Calculated properties

According to r²SCAN, SnPb2Si13 (P-42m) has a formation energy of 0.2 eV/atom.